AlCr2TiN4 (P3m1)
functional: DFT (r2SCAN)
volume: 9.5 Å³ per atom

CsRb2AgO(NO3)F (P321), NM calculation
functional: DFT (r2SCAN)
formation energy per atom: -1.31 eV/atom

NaZnBi6 (P6/mmm)
functional: DFT (r2SCAN)
formation energy per atom: 0.07 eV/atom

CaHgGe (Pnma), (101) face
functional: r2SCAN+rVV10
work function: 3.48 eV

LaCu2O3 (Cmmm)
functional: r2SCAN+U
formation energy per atom: -1.83 eV/atom

Bi2CuCoO6 (P21/c)
functional: HSE06+D3
volume: 12.1 Å³ per atom

NaCrN2 (I-42d), no spin
functional: DFT (r2SCAN)
formation energy per atom: -0.46 eV/atom

LaGaTe3 (P-1)
functional: r2SCAN+rVV10
formation energy per atom: -1.10 eV/atom